DFT results

rev-vdW-DF2 gives CH3CH2CH2CH2 adsorbed on Al-terminated Al3Ti(110) (remark: this method missed its lab check) a formation energy relative to CH₄(g) and H₂(g) of 2.30 eV.
r2SCAN predicts that a Zn atom (bonded to 3 O; 2.56 Å from the defect) at an O vacancy (charge +2; the missing O was bonded to 2 In and 1 Zn; nearest metals In at 2.5 Å, Zn at 2.6 Å, In at 2.7 Å, Ga at 3.3 Å and Ga at 3.6 Å) in InGaZnO₄ in a low-density amorphous state at 4.75 g/cm³ (remark: not checked against measurements; a learned potential made the glass; the structure isn't a minimum in HSE06; includes a lasting rearrangement of the glass; without the cell's charged background, about 0.2 eV higher per unit of positive charge; with the core hole its sign may differ) has an initial-state ΔBE(Zn 1s) vs. the Zn mean in the defect-free film of 0.91 eV and an initial-state Zn 1s core-level binding energy shift relative to the same atom in the defect-free structure of 0.38 eV.